Q: What does DFT-r2SCAN give for an O atom (bonded to 2 In and 1 Ga; to 2 In, 1 Ga and 1 Zn without the defect; 3.30 Å from the defect) at an O vacancy holding one H (charge -1; as H on metal; the missing O was bonded to 2 In and 1 Ga; nearest metals In at 1.6 Å, In at 2.0 Å, In at 2.9 Å, In at 3.5 Å and Ga at 3.5 Å) in InGaZnO₄ (amorphous, low density, 5.24 g/cm³) (remark: such values missed their lab check; a learned potential made the glass; metals trap two of the electrons, and in HSE06 such forms are almost never as stable as charge +1)?
A: The quadrupole coupling C_Q of ¹⁷O is 2.82 MHz and the field-gradient asymmetry η is 0.85.

Task: estimate the r2SCAN ΔSCF on r2SCAN+rVV10 geometries result for a C atom (in a molecule with no bond to the surface; bonded to 3 H and C) of intact adsorbed EtOH on α-cristobalite SiO2(101) with 4.9 single silanols per nm² (coverage 0.61 per nm²) (remark: its lab check passed, but had no case like this).
Answer: core-level C 1s binding energy (from the vacuum level of the adsorbate-free surface, calibrated to one measured line) 290.92 eV